Computed values

compound; space group; system; method; calculated VBM–CBM gap [eV]
rhombohedral Sn₂AuAgNi₄; R3m; -; PBEsol; 0.00
rhombohedral Cu₃TeS₃Cl; R3m; [11̄00], [112̄0] shear strain component = +4.5%; HSE06; 1.64